formula	space group	functional	optical dielectric constant ε∞ with the gap opened to match HSE06	static permittivity εs (HSE06-corrected band gap)
MgGa2SnN4	I-42m	PBEsol, with the gap widened to HSE06's	5.4	10.0